DFT results

Within r2SCAN+rVV10, a free-standing rutile (P42/mnm) SnO₂(110) slab with 4 cation layers (2×1 supercell, 2 HF adsorbed on each surface per 43 Å² cell) (remark: not checked against measurements; rough) is found to have an energy of a triplet state above the singlet of 3.6 eV.